Computed values

According to r²SCAN+rVV10, non-crystalline InSiSnOx (In:Si:Sn = 88:6:6) (remark: a learned potential made the glass; this method failed its lab check; its conductivities tend to be low) has an AF thermal conductivity at 300 K of 0.760 W m⁻¹ K⁻¹ and a thermal diffusivity at 300 K of 0.312 mm²/s.
At the r²SCAN+rVV10 level, non-crystalline C₇H₃ (2.146 g/cc) (remark: a learned potential made the glass; this method failed its lab check; its conductivities tend to be low) shows an AF thermal conductivity at 300 K of 1.35 W m⁻¹ K⁻¹ and a thermal diffusivity at 300 K of 0.724 mm²/s.
According to r²SCAN+rVV10, non-crystalline zirconium silicon oxide (Si/(Zr+Si) = 0.39) (remark: a learned potential made the glass; this method failed its lab check; its conductivities tend to be low) has an AF thermal conductivity at 300 K of 0.848 W m⁻¹ K⁻¹ and a thermal diffusivity at 300 K of 0.383 mm²/s.
At the r²SCAN+rVV10 level, non-crystalline SiCN (atomic ratio Si:C:N = 50:36:14, 2.302 g/cc) (remark: a learned potential made the glass; this method failed its lab check; its conductivities tend to be low) shows an AF thermal conductivity at 300 K of 0.959 W m⁻¹ K⁻¹ and a thermal diffusivity at 300 K of 0.546 mm²/s.
According to r²SCAN+rVV10, amorphous Si95Ti5 oxide (remark: a learned potential made the glass; the cells have voids; this method failed its lab check; its conductivities tend to be low) has an AF thermal conductivity at 300 K of 0.935 W m⁻¹ K⁻¹ and a thermal diffusivity at 300 K of 0.574 mm²/s.
At the r²SCAN+rVV10 level, non-crystalline Ge–Te (29 at.% Ge and 71 at.% Te) (remark: a learned potential made the glass; this method failed its lab check; its conductivities tend to be low) shows an AF thermal conductivity at 300 K of 0.131 W m⁻¹ K⁻¹ and a thermal diffusivity at 300 K of 0.112 mm²/s.
According to r²SCAN+rVV10, non-crystalline HfAlOx (Hf:Al = 53:47) (remark: a learned potential made the glass; this method failed its lab check; its conductivities tend to be low) has an AF thermal conductivity at 300 K of 0.886 W m⁻¹ K⁻¹ and a thermal diffusivity at 300 K of 0.349 mm²/s.
According to r²SCAN+rVV10, non-crystalline Si₀.₁₇₆C₀.₈₂₄:H (26 at.% H, 2.072 g/cc) (remark: a learned potential made the glass; this method failed its lab check; its conductivities tend to be low) has an AF thermal conductivity at 300 K of 0.958 W m⁻¹ K⁻¹ and a thermal diffusivity at 300 K of 0.534 mm²/s.